{"compound": "the reaction Zr(CH3)Cl3* → ZrCl3* + CH3* on Al-terminated D023-ZrAl3(110)", "method": "rev-vdW-DF2", "remark": "the saddle has no imaginary mode on a rigid slab", "zirconium-carbon distance in the activated complex (bond being broken) [Å]": 4.02, "net Bader charge of the adsorbate at the transition state [e]": -1.40, "ΔZPE‡ (forward) [eV]": -0.04}